Calculated properties

r²SCAN+rVV10 shifted to the HSE06 gap predicts that CsNBr in P-3m1 has a direct optical absorption onset E_onset at 1 μm⁻¹ of 5.49 eV, a theoretical E_onset − Eg of 0.14 eV, a direct optical absorption onset E_onset at 10 μm⁻¹ of 5.53 eV, a direct contribution to the absorption coefficient at 589 nm of 0.00 per μm and a η_max of an ideal 0.5 μm thick solar cell (direct transitions only) of 0.0 %.

r²SCAN shifted to the HSE06 gap predicts that rhombohedral K3PdIn3O8 in R-3m, rhombohedral has a direct optical absorption onset E_onset at 1 μm⁻¹ of 3.83 eV, a theoretical E_onset − Eg of 0.73 eV, a direct optical absorption onset E_onset at 10 μm⁻¹ of 4.19 eV, a direct contribution to the absorption coefficient at 589 nm of 0.00 per μm and a η_max of an ideal 0.5 μm thick solar cell (direct transitions only) of 0.5 %.

r²SCAN+rVV10 shifted to the HSE06 gap predicts that Mg3(TeO3)2Br2 in C2/m has a direct optical absorption onset E_onset at 1 μm⁻¹ of 4.69 eV, a theoretical E_onset − Eg of 0.22 eV, a direct optical absorption onset E_onset at 10 μm⁻¹ of 4.88 eV, a direct contribution to the absorption coefficient at 589 nm of 0.00 per μm and a η_max of an ideal 0.5 μm thick solar cell (direct transitions only) of 0.0 %.

r²SCAN+rVV10 shifted to the HSE06 gap gives NH4CdPO4·H2O in Pnma a direct optical absorption onset E_onset at 1 μm⁻¹ of 6.65 eV, a theoretical E_onset − Eg of 1.38 eV, a direct optical absorption onset E_onset at 10 μm⁻¹ of 7.16 eV, a direct contribution to the absorption coefficient at 589 nm of 0.00 per μm and a η_max of an ideal 0.5 μm thick solar cell (direct transitions only) of 0.0 %.

r²SCAN shifted to the HSE06 gap gives trigonal AcBiTiO6 in P-31c, trigonal a direct optical absorption onset E_onset at 1 μm⁻¹ of 3.43 eV, a theoretical E_onset − Eg of 0.11 eV, a direct optical absorption onset E_onset at 10 μm⁻¹ of 3.93 eV, a direct contribution to the absorption coefficient at 589 nm of 0.00 per μm and a η_max of an ideal 0.5 μm thick solar cell (direct transitions only) of 1.6 %.

r²SCAN+rVV10 shifted to the HSE06 gap predicts that monoclinic MgSbO2Br in P21/m, monoclinic has a direct optical absorption onset E_onset at 1 μm⁻¹ of 4.13 eV, a theoretical E_onset − Eg of 0.38 eV, a direct optical absorption onset E_onset at 10 μm⁻¹ of 4.40 eV, a direct contribution to the absorption coefficient at 589 nm of 0.00 per μm and a η_max of an ideal 0.5 μm thick solar cell (direct transitions only) of 0.0 %.

r²SCAN+U+rVV10 shifted to the HSE06 gap predicts that monoclinic Cr2MoO8 in Cm, monoclinic has a direct optical absorption onset E_onset at 1 μm⁻¹ of 2.76 eV, a theoretical E_onset − Eg of 0.05 eV, a direct optical absorption onset E_onset at 10 μm⁻¹ of 2.86 eV, a direct contribution to the absorption coefficient at 589 nm of 0.00 per μm and a η_max of an ideal 0.5 μm thick solar cell (direct transitions only) of 7.6 %.

r²SCAN+rVV10 shifted to the HSE06 gap gives monoclinic Al2SnOCl6 in P21/c, monoclinic a direct optical absorption onset E_onset at 1 μm⁻¹ of 4.98 eV, a theoretical E_onset − Eg of 0.05 eV, a direct optical absorption onset E_onset at 10 μm⁻¹ of 5.22 eV, a direct contribution to the absorption coefficient at 589 nm of 0.00 per μm and a η_max of an ideal 0.5 μm thick solar cell (direct transitions only) of 0.0 %.

r²SCAN shifted to the HSE06 gap gives monoclinic Rb3Ba2NpO6 in C2/m, monoclinic a direct optical absorption onset E_onset at 1 μm⁻¹ of 3.04 eV, a theoretical E_onset − Eg of 0.12 eV, a direct optical absorption onset E_onset at 10 μm⁻¹ of 5.28 eV, a direct contribution to the absorption coefficient at 589 nm of 0.00 per μm and a η_max of an ideal 0.5 μm thick solar cell (direct transitions only) of 2.5 %.

r²SCAN+rVV10 shifted to the HSE06 gap gives trigonal KGaPaBr6 in P-31c, trigonal a direct optical absorption onset E_onset at 1 μm⁻¹ of 4.72 eV, a theoretical E_onset − Eg of 1.33 eV, a direct optical absorption onset E_onset at 10 μm⁻¹ of 4.83 eV, a direct contribution to the absorption coefficient at 589 nm of 0.00 per μm and a η_max of an ideal 0.5 μm thick solar cell (direct transitions only) of 0.1 %.

r²SCAN shifted to the HSE06 gap gives RbTlW2O8 in P-3m1 a direct optical absorption onset E_onset at 1 μm⁻¹ of 5.07 eV, a theoretical E_onset − Eg of 0.23 eV, a direct optical absorption onset E_onset at 10 μm⁻¹ of 5.64 eV, a direct contribution to the absorption coefficient at 589 nm of 0.00 per μm and a η_max of an ideal 0.5 μm thick solar cell (direct transitions only) of 0.0 %.

r²SCAN+rVV10 shifted to the HSE06 gap predicts that LiPbAcS3 in P21/m has a direct optical absorption onset E_onset at 1 μm⁻¹ of 3.17 eV, a theoretical E_onset − Eg of 0.45 eV, a direct optical absorption onset E_onset at 10 μm⁻¹ of 3.65 eV, a direct contribution to the absorption coefficient at 589 nm of 0.00 per μm and a η_max of an ideal 0.5 μm thick solar cell (direct transitions only) of 3.4 %.

r²SCAN+rVV10 shifted to the HSE06 gap predicts that C12H28O4P2PtS4 in P-1 has a direct optical absorption onset E_onset at 1 μm⁻¹ of 3.85 eV, a theoretical E_onset − Eg of 0.11 eV, a direct optical absorption onset E_onset at 10 μm⁻¹ of 4.85 eV, a direct contribution to the absorption coefficient at 589 nm of 0.00 per μm and a η_max of an ideal 0.5 μm thick solar cell (direct transitions only) of 0.1 %.

r²SCAN+rVV10 shifted to the HSE06 gap gives C22H18Cl2N2Pd in P-1 a direct optical absorption onset E_onset at 1 μm⁻¹ of 4.08 eV, a theoretical E_onset − Eg of 0.23 eV, a direct optical absorption onset E_onset at 10 μm⁻¹ of 4.69 eV, a direct contribution to the absorption coefficient at 589 nm of 0.00 per μm and a η_max of an ideal 0.5 μm thick solar cell (direct transitions only) of 0.1 %.

r²SCAN+rVV10 shifted to the HSE06 gap predicts that trigonal RbNaNpBr6 in P-31c, trigonal has a direct optical absorption onset E_onset at 1 μm⁻¹ of 3.24 eV, a theoretical E_onset − Eg of 0.10 eV, a direct optical absorption onset E_onset at 10 μm⁻¹ of 3.87 eV, a direct contribution to the absorption coefficient at 589 nm of 0.00 per μm and a η_max of an ideal 0.5 μm thick solar cell (direct transitions only) of 1.1 %.

r²SCAN shifted to the HSE06 gap predicts that monoclinic aluminium arsenate in P21, monoclinic has a direct optical absorption onset E_onset at 1 μm⁻¹ of 7.30 eV, a theoretical E_onset − Eg of 1.02 eV, a direct optical absorption onset E_onset at 10 μm⁻¹ of 7.60 eV, a direct contribution to the absorption coefficient at 589 nm of 0.00 per μm and a η_max of an ideal 0.5 μm thick solar cell (direct transitions only) of 0.0 %.

r²SCAN+rVV10 shifted to the HSE06 gap gives orthorhombic C7H16N2O9 in P21212, orthorhombic a direct optical absorption onset E_onset at 1 μm⁻¹ of 5.46 eV, a theoretical E_onset − Eg of 0.31 eV, a direct optical absorption onset E_onset at 10 μm⁻¹ of 6.43 eV, a direct contribution to the absorption coefficient at 589 nm of 0.00 per μm and a η_max of an ideal 0.5 μm thick solar cell (direct transitions only) of 0.0 %.

r²SCAN+rVV10 shifted to the HSE06 gap predicts that monoclinic C11H13N2O5PZn in P21, monoclinic has a direct optical absorption onset E_onset at 1 μm⁻¹ of 4.27 eV, a theoretical E_onset − Eg of 0.03 eV, a direct optical absorption onset E_onset at 10 μm⁻¹ of 4.27 eV, a direct contribution to the absorption coefficient at 589 nm of 0.00 per μm and a η_max of an ideal 0.5 μm thick solar cell (direct transitions only) of 0.0 %.

r²SCAN shifted to the HSE06 gap predicts that Na3TbBi2S6 in C2/m (remark: 4f levels left out) has a direct optical absorption onset E_onset at 1 μm⁻¹ of 3.30 eV, a theoretical E_onset − Eg of 0.51 eV, a direct optical absorption onset E_onset at 10 μm⁻¹ of 3.40 eV, a direct contribution to the absorption coefficient at 589 nm of 0.00 per μm and a η_max of an ideal 0.5 μm thick solar cell (direct transitions only) of 2.3 %.

r²SCAN shifted to the HSE06 gap gives La4Si2O7S3 in I41/amd a direct optical absorption onset E_onset at 1 μm⁻¹ of 3.90 eV, a theoretical E_onset − Eg of 0.16 eV, a direct optical absorption onset E_onset at 10 μm⁻¹ of 4.46 eV, a direct contribution to the absorption coefficient at 589 nm of 0.00 per μm and a η_max of an ideal 0.5 μm thick solar cell (direct transitions only) of 0.1 %.

r²SCAN+rVV10 shifted to the HSE06 gap predicts that orthorhombic C8H4F3NO3 in Pnma, orthorhombic has a direct optical absorption onset E_onset at 1 μm⁻¹ of 3.79 eV, a theoretical E_onset − Eg of 0.00 eV, a direct optical absorption onset E_onset at 10 μm⁻¹ of 3.91 eV, a direct contribution to the absorption coefficient at 589 nm of 0.00 per μm and a η_max of an ideal 0.5 μm thick solar cell (direct transitions only) of 0.3 %.

r²SCAN+rVV10 shifted to the HSE06 gap predicts that orthorhombic BaAcAgS3 in Cmcm, orthorhombic has a direct optical absorption onset E_onset at 1 μm⁻¹ of 3.35 eV, a theoretical E_onset − Eg of 0.48 eV, a direct optical absorption onset E_onset at 10 μm⁻¹ of 3.81 eV, a direct contribution to the absorption coefficient at 589 nm of 0.00 per μm and a η_max of an ideal 0.5 μm thick solar cell (direct transitions only) of 1.9 %.

r²SCAN+rVV10 shifted to the HSE06 gap gives ScBr3 in C2/m a direct optical absorption onset E_onset at 1 μm⁻¹ of 4.31 eV, a theoretical E_onset − Eg of 0.26 eV, a direct optical absorption onset E_onset at 10 μm⁻¹ of 4.41 eV, a direct contribution to the absorption coefficient at 589 nm of 0.00 per μm and a η_max of an ideal 0.5 μm thick solar cell (direct transitions only) of 0.0 %.

r²SCAN+rVV10 shifted to the HSE06 gap gives triclinic C11H11NO3 in P-1, triclinic a direct optical absorption onset E_onset at 1 μm⁻¹ of 3.31 eV, a theoretical E_onset − Eg of 0.02 eV, a direct optical absorption onset E_onset at 10 μm⁻¹ of 3.32 eV, a direct contribution to the absorption coefficient at 589 nm of 0.00 per μm and a η_max of an ideal 0.5 μm thick solar cell (direct transitions only) of 2.2 %.

r²SCAN+U shifted to the HSE06 gap gives monoclinic K2CoPt2O6 in C2/m, monoclinic a direct optical absorption onset E_onset at 1 μm⁻¹ of 3.36 eV, a theoretical E_onset − Eg of 0.25 eV, a direct optical absorption onset E_onset at 10 μm⁻¹ of 3.78 eV, a direct contribution to the absorption coefficient at 589 nm of 0.00 per μm and a η_max of an ideal 0.5 μm thick solar cell (direct transitions only) of 1.8 %.

r²SCAN shifted to the HSE06 gap gives LaTiSbO6 in Pna21 a direct optical absorption onset E_onset at 1 μm⁻¹ of 4.58 eV, a theoretical E_onset − Eg of 0.23 eV, a direct optical absorption onset E_onset at 10 μm⁻¹ of 4.93 eV, a direct contribution to the absorption coefficient at 589 nm of 0.00 per μm and a η_max of an ideal 0.5 μm thick solar cell (direct transitions only) of 0.0 %.

r²SCAN shifted to the HSE06 gap gives AlZrSbO6 in P42nm a direct optical absorption onset E_onset at 1 μm⁻¹ of 5.36 eV, a theoretical E_onset − Eg of 0.96 eV, a direct optical absorption onset E_onset at 10 μm⁻¹ of 5.81 eV, a direct contribution to the absorption coefficient at 589 nm of 0.00 per μm and a η_max of an ideal 0.5 μm thick solar cell (direct transitions only) of 0.0 %.

r²SCAN+rVV10 shifted to the HSE06 gap gives triclinic lithium tellurite in P-1, triclinic a direct optical absorption onset E_onset at 1 μm⁻¹ of 4.80 eV, a theoretical E_onset − Eg of 0.17 eV, a direct optical absorption onset E_onset at 10 μm⁻¹ of 4.92 eV, a direct contribution to the absorption coefficient at 589 nm of 0.00 per μm and a η_max of an ideal 0.5 μm thick solar cell (direct transitions only) of 0.0 %.

r²SCAN+rVV10 shifted to the HSE06 gap gives trigonal Bi3TeBr7 in P3m1, trigonal a direct optical absorption onset E_onset at 1 μm⁻¹ of 3.09 eV, a theoretical E_onset − Eg of 0.36 eV, a direct optical absorption onset E_onset at 10 μm⁻¹ of 3.30 eV, a direct contribution to the absorption coefficient at 589 nm of 0.00 per μm and a η_max of an ideal 0.5 μm thick solar cell (direct transitions only) of 3.2 %.

r²SCAN+rVV10 shifted to the HSE06 gap gives triclinic C6H14Cl2FeNO5 in P-1, triclinic a direct optical absorption onset E_onset at 1 μm⁻¹ of 3.64 eV, a theoretical E_onset − Eg of 0.01 eV, a direct optical absorption onset E_onset at 10 μm⁻¹ of 4.26 eV, a direct contribution to the absorption coefficient at 589 nm of 0.00 per μm and a η_max of an ideal 0.5 μm thick solar cell (direct transitions only) of 0.5 %.

r²SCAN+U shifted to the HSE06 gap predicts that RbCaCeBr6 in P-31c has a direct optical absorption onset E_onset at 1 μm⁻¹ of 6.27 eV, a theoretical E_onset − Eg of 1.45 eV, a direct optical absorption onset E_onset at 10 μm⁻¹ of 7.24 eV, a direct contribution to the absorption coefficient at 589 nm of 0.00 per μm and a η_max of an ideal 0.5 μm thick solar cell (direct transitions only) of 0.0 %.

r²SCAN+U shifted to the HSE06 gap gives trigonal Ni3Cr10O18 in P-3, trigonal a direct optical absorption onset E_onset at 1 μm⁻¹ of 4.27 eV, a theoretical E_onset − Eg of 0.30 eV, a direct optical absorption onset E_onset at 10 μm⁻¹ of 4.59 eV, a direct contribution to the absorption coefficient at 589 nm of 0.00 per μm and a η_max of an ideal 0.5 μm thick solar cell (direct transitions only) of 0.0 %.